RPBE gives Li diffusion along the coincidence interface of Rh(111) with Al-terminated α-Al2O3(0001) (matched at 3:1 surface cells, rotated by 30°, Al2O3 strained by -2.2% and -2.2%) (remark: the same calculation in r2SCAN missed its lab check; an idealized interface; the cell's two interfaces act on each other across the thin layer) a migration barrier of the pair of substitutional Li and a vacancy on Rh sites (along [-101]) of 1.50 eV, a migration barrier of the pair of substitutional Li and a vacancy on Rh sites (along [1-21]) of 1.50 eV, a migration barrier of the Li interstitial or interstitialcy (along [-101]) of 1.08 eV and a migration barrier of the Li interstitial or interstitialcy (along [1-21]) of 1.08 eV.